Computed values

Calculations on GeSiO4 (space group No. 82) (-1% [001] uniaxial strain) with DFT (PBEsol) yield a calculated lowest direct band-gap energy E_dir of 4.821 eV.
Calculations on HgPt5P (space group No. 123) with DFT (PBE) yield an average volume per atom of 16 Å^3/atom.
With DFT (PBE), we obtain for Ta2AlLaS8 (space group No. 8) an average volume per atom of 24 Å^3/atom.
Calculations on a free-standing 2D crystal of Ga6Te3Se2S (isotropic in-plane strain of +2%) with HSE06@PBE (remark: doubtful) yield an ionization energy of 6.0 eV.
With r²SCAN+D3(BJ), we obtain for MoW3S6Te2 (space group No. 6) (+1.5% (001) biaxial strain) an average volume per atom of 20 Å^3/atom.
With DFT (PBE), we obtain for Zn2La (space group No. 191) (under 3 GPa) a calculated bandgap energy of 0.0 eV.
Calculations on Ti2HfBa3O9 (space group No. 8) (-0.75% (001) biaxial strain) with DFT (PBE) yield a calculated lowest direct band-gap energy E_dir of 2.310 eV.
Calculations on Al3In2P2As3 (space group No. 160) (-1.5% (11-20) biaxial strain) with DFT (PBEsol) yield a reciprocal of the direction-averaged inverse hole effective mass of 0.232 m₀, an E(ε) − E(0) of 4.708 meV/atom and a mean in-plane stress (negative in compression) of -2.102 GPa.